DFT results

Task: estimate the r²SCAN result for the (110) surface of Nb5VW4 (space group P4/mmm) (9.0 Å film).
Answer: E_vac − E_F 4.65 eV

Task: estimate the LDA result for Cr5MnSi2 (space group P-4m2, No. 115).
Answer: average DOS within approximately ±0.4 eV of the Fermi level 0.778 states/eV per atom

Q: What does HSE give for the PdNiSb(110) surface (space group F-43m, No. 216) (film thickness 10.4 Å)?
A: The average DOS within approximately ±0.2 eV of the Fermi level is 0.455 states/eV per atom.

Task: estimate the HSE result for the La2Fe3(10-10) surface (space group P-3m1, No. 164) (film thickness 7.0 Å) (remark: doubtful: it includes the strain energy of another functional's geometry).
Answer: surface energy γ 1.17 J/m^2

Task: estimate the r2SCANh result for a Mn(Al) center in chalcopyrite copper aluminum telluride (1 in every 10 substituted).
Answer: net spin magnetization integrated over the cell 4 Bohr magnetons and maximum spin magnetic moment on a single atom 4.490 Bohr magnetons

Q: What does BEEF-vdW give for a neutral O(i) center in ordered CaMg1.5Zn0.5 (space group R-3m, No. 166) (24-atom host supercell)?
A: The average DOS within approximately ±0.4 eV of the Fermi level is 0.593 states/eV per atom.

Task: estimate the HSE result for a (100)-oriented surface of PbO2 (lead(IV) oxide) (space group Pnma, No. 62) (film thickness 12.2 Å).
Answer: theoretical E_gap 0.66 eV
Experimentally, bulk PbO2 (β, P42/mnm) has an optical gap of 1.7 eV.

Q: What does LDA give for Cu2AgInTiSe4 (space group P-42m)?
A: The directionally averaged hole effective mass (harmonic mean) is 1.354 m0.

Task: estimate the r2SCAN+D4 result for In2Te2S3 (space group C2/m, No. 12) (remark: doubtful: it includes the strain energy of another functional's geometry).
Answer: E_form -0.38 eV/atom

Task: estimate the HSE result for a neutral Va(Mo) center (site 1 of 2) in W3Mo4 (space group I4/mmm, No. 139) (35-atom simulation cell, Mo-rich chemical potentials) (remark: doubtful: it includes the strain energy of another functional's geometry).
Answer: formation energy 4.04 eV

Task: estimate the r2SCAN+rVV10+SOC result for Ca substituting for Ta (site 1 of 2) in 4Hb-TaS2 (space group P63/mmc) (1 in 12).
Answer: average DOS within approximately ±0.4 eV of the Fermi level 0.439 states/eV per atom

Task: estimate the r²SCAN result for the Au3Ag4(010) surface (space group Immm, No. 71) (film thickness 10.2 Å).
Answer: surface energy γ 1.05 J/m^2

Task: estimate the GGA-PBEsol result for SrLaVO4 (space group Cmcm, No. 63).
Answer: average DOS within approximately ±0.4 eV of the Fermi level 0.335 states/eV per atom, spin polarization near the Fermi level 53.74 % and maximum spin magnetic moment on a single atom 1.270 Bohr magnetons

Q: What does HSE give for the Nb4N5(110) surface (space group I4/m, No. 87) (film thickness 9.7 Å)?
A: The average DOS within approximately ±0.2 eV of the Fermi level is 0.157 states/eV per atom.

Q: What does LDA give for the Mg2Pd3Sb(10-10) surface (space group P-3m1, No. 164) (film thickness 7.8 Å)?
A: The average DOS within approximately ±0.2 eV of the Fermi level is 0.389 states/eV per atom.

Q: What does LDA give for the Rb2NiCl5(100) surface (space group I4mm, No. 107) (film thickness 17.6 Å)?
A: The theoretical E_gap is 0.31 eV.